Computed values

Crystal  Space group  System  Method  Remark  Result  measured
AlB2-type hafnium diboride  -  (11-20)-oriented surface, 7.8 Å thin film  vdW-DF  doubtful: it includes the strain energy of another functional's geometry  surface energy 3.42 J/m2  -
W<sub>2</sub>S<sub>3</sub>Se  P3m1  neutral missing S atom (v<sub>S</sub>) (site 3 of 3), 24-atom supercell, referenced to the pure elements  PBE+D3(BJ)  -  defect formation energy 3.62 eV  -
LiZnPSe<sub>4</sub>  I-4  -  PBEsol  -  volume 24.2 Å³/atom  -
alpha-SnO  P4/nmm  sheet, 3 layers  LDA  -  electron affinity 4.26 eV  SnO (P4/nmm): electron affinity 3.8 eV (printed film about 4 nm thick, UPS)
FePS3  -  neutral Fe vacancy in a sheet, 30-atom cell  HSEsol  -  electron affinity 4.36 eV  -
CuO  -  (101) film, about 8 Å thick  PBE+U  -  work function 5.40 eV  -
RuFe  Pm-3m  (110)-oriented surface, 4.2 Å thin film  PBE  -  surface energy 2.24 J/m2  -
Ga<sub>3</sub>Al<sub>3</sub>P<sub>2</sub>As<sub>4</sub>  P3m1  neutral missing Ga atom (v<sub>Ga</sub>) (site 2 of 3), 36 atoms per supercell  PBEsol  -  mean outward shift of the defect site's first shell of neighbours -0.310 Å; largest shift of a host atom 0.316 Å  -